DFT results

We ran PBEsol (partly with r²SCAN force constants) + T-matrix and Boltzmann transport on a C interstitial defect in cubic boron phosphide (neutral, 1e20 defects/cm³) (remark: the same calculation in r2SCAN missed its lab check; from a small supercell, whose images affect the defect strongly; the force constants are rough) and found that its κ_lat at 300 K with boundary scattering (L = 20 nm) is 24.9 W/(m·K), its κ_lat at 300 K with boundary scattering (L = 100 nm) is 50.8 W/(m·K) and its κ_lat at 300 K with boundary scattering (L = 1000 nm) is 75.2 W/(m·K).
When an O atom (of a hydroxyl; neighbours Ga at 1.93 Å (which has 4 O), Zn at 2.06 Å (4 O), In at 2.31 Å (6 O); H at 0.982 Å; 0.98 Å from the defect) at interstitial H (charge +1; as a hydroxyl; nearest metals Ga at 2.4 Å, Zn at 2.5 Å, Ga at 2.7 Å, Zn at 2.8 Å and In at 2.9 Å) in amorphous In-Ga-Zn oxide (In:Ga:Zn = 1:1:2) is calculated with LAK on r²SCAN geometries (remark: such values missed their lab check; a learned potential made the glass), the ¹⁷O C_Q is -6.01 MHz and the electric field gradient asymmetry parameter is 0.12.
We ran HSE06-D3(BJ)//r²SCAN+rVV10 with a ωB97M-V cluster correction on the etch step (*Ge)Ge(OH)3 + HF(g) → *GeH + GeF(OH)3(g) (HF breaking the last Ge-Ge back bond; once the site has reacted with 2 H2O) on slab of Ge(111) whose top-layer atoms are each capped with one H (1.25 nm² cell) (remark: r2SCAN+rVV10 missed its lab check on barriers; may include the relief of strain in an etched pit) and found that its reverse barrier from the adsorbed products is 2.48 eV.
When an O atom (bonded to 2 Ga and 1 Zn; 3.68 Å from the defect) at interstitial H (charge +1; as a hydroxyl; nearest metals Ga at 2.4 Å, Ga at 2.4 Å, Ga at 2.4 Å, Ga at 2.5 Å and Ga at 2.9 Å) in amorphous ternary oxide containing gallium and zinc in a mole ratio of 5 to 1 is calculated with HSE06 on r²SCAN geometries (remark: such values missed their lab check; a learned potential made the glass), the ¹⁷O C_Q is 5.78 MHz.
We ran RPBE//rev-vdW-DF2 on SiH3Cl adsorbed on Co/Si-terminated CoSi(100) precovered with 8.5 Cl per nm² (1.17 nm² cell) (remark: the same calculation in rev-vdW-DF2 missed its lab check on clean surfaces; the surface itself rearranges; an adsorbed state may be short-lived) and found that its chemisorption or physisorption energy (negative if bound) is 0.13 eV.
When the reaction Ru(cymene)(chd)* → Ru(cymene)* + chd* on Ru(0001) precovered with 7.5 O per nm² (1.59 nm² cell, chd: 1,3-cyclohexadiene, cymene: p-cymene) is calculated with optB88-vdW//rev-vdW-DF2 (remark: the same calculation in rev-vdW-DF2 missed its lab check on clean surfaces' barriers; the path may rise further; only an estimate, as no saddle converged), the transition-state energy referenced to the vapor-phase reactant is -0.68 eV.
We ran PBEsol ΔSCF on r²SCAN+rVV10 geometries on a surface O atom (bonded to 4 La; 1.1 Å below the adsorbate-free surface's top heavy atom) beside reacted EtSH (split into C2H5S (on La) and H (on O)) on pristine (0001) facet of hexagonal-phase La₂O₃ (coverage 0.83 per nm²) (remark: its lab check passed, but had no case like this; the substrate's O line converged slowly; other products may be lower; a little less sure, as it converged slowly) and found that its ΔEB(O 1s) relative to the substrate line is -0.25 eV.
When an extra Mg atom in hydrogenated amorphous silicon carbonitride (SiCN:H) with 21% H (charge 0, mean over cells) is calculated with PBEsol on r²SCAN geometries (remark: not checked against measurements; the glass is a bond-switching model; the guest binds to a flaw of the glass in some cells; a lower path may be missing; the glass settles at the lowest site, which raises the barrier), the migration energy barrier to a distance of 10 Å, referenced to the lowest site is 2.48 eV.
When the removal of one surface atom as AlCl3(g) on clean (101̄0) surface of AlN following HCl adsorption to a coverage of 9.7 molecules/nm² (0.93 nm² cell) is calculated with HSE06//r²SCAN+rVV10 (remark: not checked against measurements; a rebuilt layer, which a real surface needn't reach; an upper bound), the removal energy at the easiest site found, with any ligands taken from the surface is 0.33 eV.
We ran PBEsol on rescaled r²SCAN geometries on cleavage along a (111) plane decorated with H interstitials in CoSi₂ (cobalt disilicide) (No. 225) (fluorite-type structure, 2.05 H per nm² or 1 per 4 primitive cells of the plane, neutral cell, cut between atomic planes 1.53 Å apart, with Si outermost on both sides) (remark: not checked against measurements) and found that its E_seg per H atom (bulk → relaxed cleavage surface, negative values weaken cohesion) is -1.20 eV, its change in relaxed work of separation ΔW_sep/W_sep,0 relative to the pure crystal is -11.5 % and its ideal work of separation to form two relaxed surfaces is 3.03 J/m².
When a Fe substitutional on Ga complexed with a P substitutional on N in wurtzite gallium nitride (No. 186) (charge 0, spin 5/2, about C3v symmetry, nucleus: Ga with 3 N at 1.93 to 1.94 Å and 1 P at 2.22 Å, 3.69 Å from the atom with the most spin, mean of 3 alike) is calculated with DD-PBE0 on HSE06 geometries, the CQ(⁶⁹Ga) is 2.58 MHz and the ∫(ρ↑ − ρ↓) dV over the atom's Voronoi cell is 0.022 electrons.
We ran PBEsol on HSE06 geometries on a Fe substitutional on Ga complexed with a Mg substitutional on Ga in beta-gallium oxide (charge +1, spin 3/2, on the Ga site with 6 O at a mean 2.00 Å and the Ga site with 6 O at a mean 2.00 Å, about C1 symmetry, nucleus: Ga with 6 O at 1.92 to 2.12 Å, 3.09 Å from the atom with the most spin) (remark: the ground state is unsure; the isotropic part lacks core polarization) and found that its ⁶⁹Ga isotropic hyperfine coupling is 5.19 MHz and its ⁶⁹Ga anisotropic hyperfine parameter b (A∥ = a + 2b) is 1.04 MHz.